At the DFT (PBEsol) level, BaSe3 in Pc shows a unit-cell edge length a of 5.173 Å, a lattice constant b of 7.771 Å and a c of 7.937 Å.
At the hybrid DFT (HSE06) level, a neutral Cr vacancy in CrFe2GaC in P4/mmm (30-atom cell) shows a density of states within about 0.4 eV of the Fermi energy of 0.296 states/eV per atom, a spin polarization near the Fermi level of -11.29 %, a total magnetization of the cell of 43.06 Bohr magnetons and a largest single-site spin moment (m_max) of 2.709 Bohr magnetons.
At the DFT (r2SCAN) level, an orthorhombic Y2GeAs(001) slab in Cmcm, #63 (d_slab = 6.0 Å) shows a mean NN distance of 2.741 Å, a distance between the top and bottom atomic planes of the slab of 4.219 Å and a shortest nearest-neighbor distance of 2.576 Å.
According to SCAN+rVV10, monoclinic Cd2MgZn3O6 in Cm, #8 (remark: doubtful: it includes the strain energy of another functional's geometry) has a heat of formation of -1.72 eV per atom.
At the DFT (PBEsol) level, the neutral Cd vacancy (next to 4 Se) in orthorhombic ordered CdSe0.75Te0.25 in Amm2, #38 (32-atom supercell) (remark: doubtful) shows a total magnetization of the cell of 0.388 Bohr magnetons and a largest single-site spin moment (m_max) of 0.037 Bohr magnetons.
At the DFT (r2SCAN) level, a Ca atom occupying an In lattice site in hexagonal Ni3In (sublattice concentration 1/6) shows a density of states within about 0.4 eV of the Fermi energy of 0.837 states/eV per atom, a total magnetization of the cell of 4.894 Bohr magnetons and a largest single-site spin moment (m_max) of 0.319 Bohr magnetons.
At the DFT (LDA) level, cubic LaYAgZn in F-43m, #216 (remark: doubtful: it includes the strain energy of another functional's geometry) shows a heat of formation of -0.24 eV per atom.
At the DFT (r2SCAN) level, an orthorhombic Sc6NiGa5(010) slab in Cmmm, #65 (d_slab = 6.9 Å) (remark: doubtful: the result may have an error that comes from the set-up or the analysis) shows an electron work function of 4.23 eV.
At the hybrid DFT (HSE06) level, orthorhombic cesium tetrabromogallate in Pnma, #62 shows a calculated lowest direct bandgap of 4.775 eV.
According to MACE-MPA-0 (machine-learned potential), a neutral Si antisite on the Mn site (next to 3 Mn and 5 Si) in cubic Mn11Si5 in Pm-3m, #221 (32-atom supercell, Si-rich conditions) has a ΔEf of 0.43 eV.
According to DFT (r2SCAN), a Cu atom occupying a Si lattice site (site 2 of 3) in cubic Fe11Si5 in Pm-3m, #221 (sublattice concentration 1/10) (remark: doubtful: the cells may be in different spin or electronic states, so their differences needn't come from the stated change) has a unit-cell edge length a of 5.615 Å, a mean distance between the dopant and its 8 nearest neighbours of 2.499 Å and a per-atom volume change ΔV/V0 of 4.332 %.
At the v2-sregTM level, a tetragonal MoRh2Al(110) slab in P4/mmm, #123 (d_slab = 7.9 Å) shows an electron work function of 4.73 eV.
At the PBEsol+SOC level, tetragonal SrPtAl6 in P4/mmm, #123 (remark: doubtful) shows a density of states within about 0.4 eV of the Fermi energy of 0.284 states/eV per atom.
At the hybrid DFT (HSE06) level, a tetragonal Fe5Co3PtNi(110) slab in P4mm, #99 (d_slab = 5.8 Å) shows a calculated energy gap of 0.00 eV.
According to WC, a Re atom occupying a Sr lattice site (8-fold site) in orthorhombic strontium hafnium oxide in Cmcm, #63 (sublattice concentration 1/8) (remark: doubtful: it includes the strain energy of another functional's geometry) has an energy of substitution of 10.06 eV.
At the HISS level, a hexagonal TiMoAlC(11-20) slab in P6_3mc, #186 (d_slab = 7.5 Å) shows an electron work function of 3.61 eV.